First-principles data

Compound, Symmetry, expt., Theory, Birefringence magnitude, Real part of the refractive index
rhombohedral lithium niobate, "R3c, #161", "size of the birefringence 0.086 (single crystal, at 633 nm), refractive index 2.286 (single crystal, n0)", "r2SCAN, of the electrons alone, at long wavelengths", 0.060, 2.213